Calculations on Hf3WSi2C6 (P3m1) with DFT (LDA) yield a D(E) averaged from about 0.4 eV below to about 0.4 eV above EF of 0.332 states/eV per atom.
Calculations on Cu2 Pd2 Sn1 (C2/m) (biaxially strained by +3% in the (001) plane) with DFT (r2SCAN) yield a volume of 15.0 Å^3/atom.
Calculations on Ag2 Ca3 Ir2 N2 Sr1 (Pmna) with PET-MAD-S 1.6 (machine-learned potential) yield a volume of 20.5 Å^3/atom.
With DFT-PBEsol, we obtain for titanium(II) selenide (P-6m2) (at the lattice parameters of ZrSe) a calculated Eg of 0.00 eV.
Calculations on Hg5Se2Te3 (Immm) with PET-OMat-S (machine-learned potential) yield a volume of 27.3 Å^3/atom.
With DFT (r2SCAN), we obtain for mu-Nb₆Fe₇ a magnetic moment of 1.12 μ_B/atom.
Calculations on In4PSb3 (R3m) with hybrid DFT (HSE06) yield a D(E) averaged from about 0.2 eV below to about 0.2 eV above EF of 0.027 states/eV per atom.
With DFT-PBEsol, we obtain for C1 Hf4 O1 Si2 (P-3m1) a ΔHf of -1.12 eV/atom.
With DFT (r2SCAN), we obtain for Li4Ge2S5O (Cm) a volume of 18.1 Å^3/atom.
Calculations on Cd1 Mg2 Te4 Zn1 (I-42m) (biaxially strained by -1% in the (001) plane) with DFT (r2SCAN) yield an orientationally averaged effective hole mass (harmonic average) of 0.358 m0, an elastic strain energy of 1.060 meV/atom and an average in-plane stress (σxx + σyy)/2 (tensile > 0) of -0.468 GPa.
Calculations on TiV5Cr2 (I4/mmm) with DFT (r2SCAN) yield a mass density of 6.449 g/cm3, an average nearest-neighbor distance of 2.571 Å, an a-axis lattice constant of 5.934 Å, a unit cell dimension c of 5.945 Å and an average Cr-site bond length (8 nearest neighbors) of 2.571 Å.
Calculations on sulfur(IV) oxide (Aea2) (at 6 GPa) with EV93 yield a calculated Eg of 2.23 eV.
With PET-OMat-S (machine-learned potential), we obtain for Cu8 Ga1 (I4/mmm) (-1% [001] uniaxial strain) an elastic strain energy of 0.246 meV/atom and a uniaxial tensile stress (negative in compression) of -0.646 GPa.
With MACE-MPA-0 (machine-learned potential), we obtain for Be1 Mn1 Se1 Te1 (P3m1) a ΔHf of -0.32 eV/atom.
Calculations on TaFeIrNi (Pmmm) with PET-OMat-S (machine-learned potential) yield a compression modulus of 208 GPa.
Calculations on Ca2 Ga1 Ni3 (R-3m) with BEEF-vdW yield a D(E) averaged from about 0.2 eV below to about 0.2 eV above EF of 0.541 states/eV per atom.
Calculations on Au4 Sb1 Si3 (I4/mmm) with PET-OMat-S (machine-learned potential) yield a compression modulus of 86 GPa.
Calculations on Mo1 S6 Sn2 (P-31m) with r2SCAN+rVV10 yield a volume of 21.9 Å^3/atom.
With r2SCAN+D3(BJ), we obtain for ZrSeTe (Immm) (at 4.5 GPa) a calculated Eg of 0.00 eV.
Calculations on Nb1 S1 Se3 Te2 Zr2 (Cm) with DFT (LDA) (remark: doubtful: it includes the strain energy of another functional's geometry) yield a ΔHf of -1.10 eV/atom.
Calculations on In2AlN2As (Cm) with hybrid DFT (HSE06) yield a D(E) averaged from about 0.2 eV below to about 0.2 eV above EF of 0.071 states/eV per atom.
With DFT-PBEsol, we obtain for Mg1 S2 Zr1 (P6₃/mmc) (remark: without LO-TO splitting) a highest Γ-point phonon frequency of 414 cm^-1.
With MACE-MPA-0 (machine-learned potential), we obtain for Ge2 Mo5 Ru1 (P-4m2) a ΔHf of -0.11 eV/atom.
With PET-OMAD-S (machine-learned potential), we obtain for In2GaAlAs4 (P3m1) (on the lattice of In2GaAlP4) a compression modulus of 96 GPa.
With r2SCAN+D3(BJ), we obtain for Cs2O (R-3m) an orientationally averaged effective hole mass (harmonic average) of 2.816 m0.
Calculations on molybdenum monocarbide (P6₃/mmc) with HSE12s+SOC yield a calculated Eg of 0.00 eV. As measured, MoC (NaCl type, Fm-3m) has a band gap of 0 eV (a metal, no gap).
Calculations on Mg1 Se5 Sn4 (I4/m) with DFT (r2SCAN) yield a C13 of 11.13 GPa, a C33 of 115.1 GPa, a C44 of 6.92 GPa and a Poisson's ratio (Voigt–Reuss–Hill average) of 0.305.
Calculations on B2 MnV with SCAN yield a D(E) averaged from about 0.2 eV below to about 0.2 eV above EF of 0.253 states/eV per atom and an average Fermi velocity of 6.198 10⁵ m/s.
Calculations on Au1 In3 Nd1 (I4mm) with hybrid DFT (HSE06) yield a calculated Eg of 0.00 eV.
With TM, we obtain for MnFe (R-3m) a D(E) averaged from about 0.2 eV below to about 0.2 eV above EF of 1.142 states/eV per atom, an average Fermi velocity of 3.819 10⁵ m/s, an electron spin polarization in an energy window around EF of 12.06 % and a largest single-site spin moment (m_max) of 0.900 μ_B.
Calculations on calcium wolframate (I4₁/a) (-1.5% [001] uniaxial strain) with MACE-MPA-0 (machine-learned potential) yield an elastic strain energy of 0.828 meV/atom and a uniaxial tensile stress (negative in compression) of -1.292 GPa.
Calculations on TiTaNi5Pt (Pmm2) with PET-OMat-S (machine-learned potential) yield a compression modulus of 203 GPa.